Computed values

trigonal Mg₅HgS₃Se₃ (#156) / PET-OMat-S+D3(BJ) (machine-learned potential) / B0 53 GPa
hexagonal NbMo₃Se₈ (niobium molybdenum selenide) (#187) / rVV10 / B0 49 GPa
orthorhombic Ta₄CuAg₂ intermetallic (#65) / PBEsol / B0 196 GPa
monoclinic Tl₂PdHgI₆ (thallium palladium mercury iodide) (#12) / PBEsol / B0 14 GPa
LuNaSSe (R-3m) / PBEsol / B0 51 GPa
trigonal Ba₃Mg₂Cu₂Bi₄ intermetallic (#164) / PBEsol / B0 39 GPa
SrZn2Ag3 (P6/mmm) / MACE-MPA-0 (machine-learned potential) / B0 51 GPa
monoclinic CaO₄ (calcium oxide) (#10) / r2SCAN+D3(BJ) / B0 51 GPa